Simulation summary

[PBEsol] LaAg2Al2 (I4/mmm, tetragonal), +0.75% biaxial strain in the (110) plane: frequency of the lowest Γ-point optical mode (negative values denote imaginary frequencies) = 57.66 cm-1
[HSE06] anti-CdI2-type ditantalum carbide, +1.6% biaxial strain in the (11-20) plane (remark: doubtful): Fermi-surface average of vF = 4.326 10⁵ m/s
[rVV10] Sn3NbS2Se3 (P3m1, trigonal): bulk modulus K = 34 GPa
[TM] Ge2Si (Imm2, orthorhombic): volume = 21.5 Å3/atom